First-principles data

With r²SCAN, we obtain for Ti₂AlSi₃ (Amm2, #38) a calculated band-gap energy of 0.0 eV.
Calculations on MgZn₂P₂ (P3̄m1, #164) with r2SCAN+rVV10 yield an average volume per atom of 17 Å³/atom.